First-principles data

formula  system  functional  remark  stable charge with the Fermi level at the VBM of 4H-SiC [e]  stable charge with the Fermi level at the CBM of 4H-SiC [e]
interstitially incorporated H close to where the SiO2 film meets the 4H-SiC(1-100) substrate  1.8 Å into the 4H-SiC from interface 2, bonded to 1 Si at charge +1, bonded to 1 Si at charge -1  DFT-HSE06  one site in one model; shallow levels aren't counted; includes a wider rearrangement of the stack; involves a charge that breaks a bond of the interface's own; the defect moves or rebonds away from this site  1  -1